(110) cubic InTlCl<sub>2</sub> surface (space group Fm-3m) by r2SCAN+rVV10 -> surface energy 0.28 J/m^2
(10-11) rhombohedral Th<sub>2</sub>GeC surface (space group R-3m) by r2SCAN+rVV10 -> surface energy 1.42 J/m^2
Ag4CuCd7In4Se15I (space group P1), (100) surface by r2SCAN meta-GGA (remark: may be polar) -> surface energy 0.36 J/m^2
(010) monoclinic Sn<sub>4</sub>Al<sub>7</sub>Mg<sub>4</sub>Na<sub>15</sub>O<sub>30</sub> surface (space group C2) by r2SCAN meta-GGA (remark: may be polar) -> surface energy 1.47 J/m^2
(12-32) rhombohedral PtBa<sub>4</sub>O<sub>6</sub> surface (space group R-3c) by r2SCAN meta-GGA -> surface energy 0.86 J/m^2
(01-1) triclinic TcY<sub>6</sub>CaSi<sub>8</sub>O<sub>28</sub> surface (space group P1) by r2SCAN meta-GGA (remark: may be polar) -> surface energy 1.23 J/m^2
(10-12) hexagonal Cu<sub>5</sub>IrCa<sub>6</sub>As<sub>6</sub> surface (space group P-62m) by r2SCAN meta-GGA -> surface energy 1.03 J/m^2
(10-1) monoclinic Nb<sub>5</sub>Cr<sub>3</sub>Se<sub>20</sub> surface (space group Pm) by r2SCAN+rVV10 -> surface energy 0.21 J/m^2
(110) monoclinic InHgCs<sub>3</sub>TeS<sub>3</sub> surface (space group P2<sub>1</sub>/c) by r2SCAN meta-GGA -> surface energy 0.17 J/m^2
(0001) trigonal ZnAu<sub>2</sub> surface (space group P-3m1) by r2SCAN meta-GGA -> surface energy 0.85 J/m^2
(10-2) monoclinic Cu<sub>2</sub>Mg<sub>3</sub> surface (space group C2/m) by DFT-LDA -> surface energy 0.97 J/m^2
(211) defect chalcopyrite Ga<sub>2</sub>CdS<sub>4</sub> surface (space group I-4) by r2SCAN+rVV10 -> surface energy 0.72 J/m^2